{"formula": "SiCl2 on (1×1)-H/Ru(0001), H at fcc sites", "case": "coverage 0.99 per nm², intact", "xc": "rev-vdW-DF2", "remark": "a bond of the surface opens", "shortest bond from adsorbate Si to surface Ru [angstrom]": 2.34}